First-principles data

Calculations on the (112) face of Sn$_{7}$WO$_{16}$ (Immm, orthorhombic) with r2SCAN meta-GGA yield an E$_{surf}$ of 1.03 J/m^2.
With r2SCAN meta-GGA, we obtain for the (102) face of InAsTe$_{3}$ (P2$_{1}$/c, monoclinic) an E$_{surf}$ of 0.15 J/m^2.
With r2SCAN meta-GGA, we obtain for the (221) surface of Rb2Zn3O4 (C2/c) an E$_{surf}$ of 0.56 J/m^2.
With r2SCAN meta-GGA, we obtain for the (201) surface of Si6O11(C4H10N2)(OH)2 (C2/c) (remark: perhaps lowered by a distortion) an E$_{surf}$ of 1.20 J/m^2.
Calculations on the (110) face of Zr$_{6}$Ru$_{7}$Ga$_{17}$ (Fm-3m, cubic) with r2SCAN meta-GGA yield an E$_{surf}$ of 1.62 J/m^2.
With r²SCAN+rVV10, we obtain for the (20-21) face of hexagonal potassium bismuthide (P6$_{3}$/mmc, hexagonal) (remark: may be polar) an E$_{surf}$ of 0.33 J/m^2.
With r2SCAN meta-GGA, we obtain for the (201) face of Ta$_{2}$MoBe$_{2}$ (P4/mbm, tetragonal) an E$_{surf}$ of 3.11 J/m^2.
With r²SCAN+rVV10, we obtain for the (211) face of As$_{5}$Se$_{8}$ (F-43m, cubic) an E$_{surf}$ of 0.24 J/m^2.